{"compound": "C20H19F", "space_group": "P-1", "method": "r2SCAN+rVV10", "ΔE_f [eV per atom]": -0.09}
{"compound": "AgNiCa4", "space_group": "C2/c", "method": "r²SCAN", "ΔE_f [eV per atom]": -0.10}
{"compound": "Ga3ZnSc2", "space_group": "P3m1", "method": "r²SCAN", "ΔE_f [eV per atom]": -0.62}
{"compound": "Ga4Cu6La", "space_group": "P-6m2", "method": "r²SCAN", "ΔE_f [eV per atom]": -0.26}